First-principles data

- tetragonal TiAlN$_{2}$ (I4$_{1}$/amd, tetragonal), iridium diffusing by the vacancy mechanism, ordered alloy, substitutional on the N site, paired with a N vacancy: RPBE on r2SCAN geometries (remark: not checked against measurements; activation energies built on it missed their lab check) 3D migration barrier 3.36 eV, energy of the highest solute–vacancy exchange transition state above the lowest-energy solute–vacancy pair 1.09 eV
- hexagonal TaSi$_{2}$ (tantalum disilicide) (P6$_{2}$22, hexagonal), scandium diffusing by the vacancy mechanism, substituting for Ta, as a complex with a vacant Ta site: PBEsol on r2SCAN geometries (remark: not checked against measurements; an upper bound; activation energies built on it missed their lab check) energy barrier for migration parallel to [001] 5.74 eV, upper bound on the migration barrier for three-dimensional diffusion 5.75 eV, energy of the highest solute–vacancy exchange transition state above the lowest-energy solute–vacancy pair 5.74 eV
- cubic NbC (niobium carbide) (Fm$\bar{3}$m, cubic), calcium diffusing by the vacancy mechanism, substituting for Nb, as a complex with a vacant Nb site: PBEsol on r2SCAN geometries (remark: not checked against measurements; the ideal crystal is unstable in this method; activation energies built on it missed their lab check) 3D migration barrier 5.29 eV, energy of the highest solute–vacancy exchange transition state above the lowest-energy solute–vacancy pair 3.90 eV
- theta-Al2O3 (C2/m), Be migration by the interstitial mechanism, path: the lowest for long-range travel along one line, charge +2: HSE06 (remark: not checked against measurements) migration barrier 0.81 eV